Simulation summary

InTa4S8 [P63/mmc] was studied in r²SCAN, where its imaginary part of the interband dielectric function at 3 eV equals 6.3 and its imaginary part of the interband dielectric function at 5 eV equals 10.
In5S4 [Pa-3] was studied in r2SCAN+rVV10, where its heat of formation equals -0.5 eV/atom.
Within r²SCAN, K3HgPb4 [Pmmn] is found to have a DOS at EF of 0.31 per eV per atom.
Within r²SCAN, AuBaO₂ [No. 194] is found to have a DOS at EF of 0.97 per eV per atom.
Within r²SCAN, NiCoFe₁₄ [No. 65] is found to have a Ni quadrupolar coupling constant CQ (absolute value) of 6.17 MHz and a highest nuclear quadrupole resonance frequency of nickel of 3.15 MHz.
Mn₃LaBa₄O₁₂ [No. 166] was studied in r2SCAN+U, where its atomic volume equals 15 Å^3/atom.
CrIr8 [I4/mmm] was studied in r²SCAN, where its abs. cross section per particle volume (small sphere in water, 400–700 nm) equals 7.2 μm²/μm³ and its abs. cross section per particle volume (small sphere in water, 700–1350 nm) equals 2.5 μm²/μm³.
Within r²SCAN, Ni₂Hf₂Si₃ [No. 63] is found to have a CIE L* of 78, an a* value of 0.00, a b* coordinate in CIELAB colour space of 5 and a chroma C* of 5.